Computed values

Crystal	Symmetry	Functional	Electronic DOS in a window of about ±0.4 eV centered on the Fermi energy [states/eV per atom]
Nb-Ir compound NbIr₈	I4/mmm	LDA	0.916